Q: What does harmonic transition-state theory on RPBE//rev-vdW-DF2 give for the reaction H2O* + F* → HF* + OH* on the Mo(110) surface?
A: The lg(k_f/s⁻¹) at 200 °C, site-normalised, unit coverages is 8.1, the lg(k_f/s⁻¹) at 300 °C, site-normalised, unit coverages is 8.9, the lg(k_f/s⁻¹) at 400 °C, site-normalised, unit coverages is 9.5 and the log10 of the reverse rate coefficient in s⁻¹ per surface site at 300 °C, for unit coverages of the reacting species is 11.0.

Task: estimate the harmonic transition-state theory on optB88-vdW//rev-vdW-DF2 result for the reaction Me-amd* + O* → CH3NC(CH2)NCH3* + OH* on Ru(10-11) (Me-amd: N,N'-dimethylacetamidinate) (remark: the same calculation in rev-vdW-DF2 missed its lab check on barriers; the barrier may be too low, as DFT didn't follow the whole path).
Answer: lg(k_f/s⁻¹) at 200 °C, site-normalised, unit coverages 0.0, lg(k_f/s⁻¹) at 300 °C, site-normalised, unit coverages 2.2, lg(k_f/s⁻¹) at 400 °C, site-normalised, unit coverages 3.7 and log10 of the reverse rate coefficient in s⁻¹ per surface site at 300 °C, for unit coverages of the reacting species 6.1